monoclinic aluminum orthoborate [C2/c, #15] / r2SCAN, of the electrons alone, at long wavelengths / optical birefringence: 0.063 / refractive index n: 1.595
monoclinic Cu₂SiSe₃ [Cc, #9] / r2SCANh, of the electrons alone, at long wavelengths / optical birefringence: 0.136 / refractive index n: 2.923
trigonal LaZrNbO₆ [P312, #149] / PBE0, of the electrons alone, at long wavelengths / optical birefringence: 0.171 / refractive index n: 2.010
FeB4O7 [Cmcm] / HSE06, on the structure from r2SCAN+U, of the electrons alone, at long wavelengths / optical birefringence: 0.038 / refractive index n: 1.777
Li2BaSn2Te4 [R-3m] / r2SCAN, of the electrons alone, at long wavelengths / optical birefringence: 0.372 / refractive index n: 3.181
trigonal CaZrSiF₂ [P3m1, #156] / r2SCAN, of the electrons alone, at long wavelengths / optical birefringence: 1.446 / refractive index n: 3.213
orthorhombic Ba₃Ta₂O₅N₂ [Cmc2₁, #36] / r2SCANh, of the electrons alone, at long wavelengths / optical birefringence: 0.277 / refractive index n: 2.274
monoclinic LuMgHgAuS₄ [P2/m, #10] / HSEsol, of the electrons alone, at long wavelengths / optical birefringence: 0.548 / refractive index n: 2.327
monoclinic Ga₂AlV₃O₁₂ [C2/m, #12] / r2SCAN+U, of the electrons alone, at long wavelengths / optical birefringence: 0.317 / refractive index n: 2.222
PdU2S4 [Fdd2] / PBEsol+U, of the electrons alone, at long wavelengths / optical birefringence: 0.765 / refractive index n: 3.825
tetragonal Mn₂TiO₆ [P4₂/mnm, #136] / HSE06, on the structure from r2SCAN+U, of the electrons alone, at long wavelengths / optical birefringence: 0.256 / refractive index n: 2.742
orthorhombic barium dititanate [Cmcm, #63] / r2SCAN, of the electrons alone, at long wavelengths / optical birefringence: 0.120 / refractive index n: 2.338
cubic Pb₄PoTe₃ [Pm3̄m, #221] / r2SCAN, of the electrons alone, at long wavelengths / optical birefringence: 0.000 / refractive index n: 5.122
rhombohedral tungsten trioxide [R3c, #161] / r2SCAN, of the electrons alone, at long wavelengths / optical birefringence: 0.136 / refractive index n: 2.306; vs measured: WO3 (P21/c): size of the birefringence 0.42 (single crystal, 298 K, maximum birefringence, modified Chaulnes method), refractive index 2.3
cubic Pb₃GeTe₄ [I4̄3m, #217] / r2SCAN, of the electrons alone, at long wavelengths / optical birefringence: 0.000 / refractive index n: 4.677
orthorhombic ScAl₂N₃ [Pmn2₁, #31] / r2SCAN, of the electrons alone, at long wavelengths / optical birefringence: 0.134 / refractive index n: 2.323
orthorhombic CuAlSiAs₂S [C222₁, #20] / r2SCANh, of the electrons alone, at long wavelengths / optical birefringence: 0.045 / refractive index n: 2.946
trigonal BaLa₄Ti₄O₁₅ [P3c1, #158] / r2SCAN, of the electrons alone, at long wavelengths / optical birefringence: 0.167 / refractive index n: 2.305
Cs4Al2O4(O2) [C2/m] / r2SCAN0, of the electrons alone, at long wavelengths / optical birefringence: 0.060 / refractive index n: 1.626
BaAcGaTiO6 [F-43m] / r2SCANh, of the electrons alone, at long wavelengths / optical birefringence: 0.000 / refractive index n: 2.171
LiCdTiNbO6 [Pc] / HSE06, of the electrons alone, at long wavelengths / optical birefringence: 0.132 / refractive index n: 2.229
tetragonal Cs₂MgHfO₄ [I4̄, #82] / PBE0, of the electrons alone, at long wavelengths / optical birefringence: 0.017 / refractive index n: 1.707
orthorhombic Na₃Ag₂AuS₃ [Pnma, #62] / r2SCANh, of the electrons alone, at long wavelengths / optical birefringence: 0.467 / refractive index n: 2.128
MgTe [P6422] / r2SCAN, of the electrons alone, at long wavelengths / optical birefringence: 0.092 / refractive index n: 2.515
cubic perovskite strontium metasilicate / r2SCAN0, of the electrons alone, at long wavelengths / optical birefringence: 0.000 / refractive index n: 1.855; vs measured: SrSiO3 (monoclinic): refractive index 1.637 (at 589 nm, larger of two listed indices)
trigonal Mg₂ZnP₂ [P3m1, #156] / r2SCANh, of the electrons alone, at long wavelengths / optical birefringence: 0.072 / refractive index n: 2.969
wurtzite zinc telluride [P6₃mc, #186] / HSEsol, of the electrons alone, at long wavelengths / optical birefringence: 0.026 / refractive index n: 2.705; vs measured: ZnTe (zincblende, F-43m): refractive index 2.8 (at 1030 nm)
Rb2Sn4TeCl8 [I4/m] / HSEsol, of the electrons alone, at long wavelengths / optical birefringence: 0.437 / refractive index n: 1.978
tetragonal BiAl₂Te₄ [P4/nnc, #126] / r2SCAN, of the electrons alone, at long wavelengths / optical birefringence: 0.272 / refractive index n: 2.954
orthorhombic sodium ditungstate [Ima2, #46] / r2SCAN, of the electrons alone, at long wavelengths / optical birefringence: 0.162 / refractive index n: 2.063
trigonal Mg₂Hf(CN₂)N₂ [P3̄m1, #164] / r2SCAN, of the electrons alone, at long wavelengths / optical birefringence: 0.024 / refractive index n: 2.283
tetragonal CuAlAs₂ [P4̄2₁m, #113] / r2SCANh, of the electrons alone, at long wavelengths / optical birefringence: 0.010 / refractive index n: 3.462